Simulation summary

At the band alignment in G0W0 (on r2SCAN's bands) level, the (0001) surface of In₂HfI₆ (space group R3̄, #148) shows an IP (G0W0) of 6.89 eV and a one-shot GW electron affinity at the most stable facet of 3.73 eV.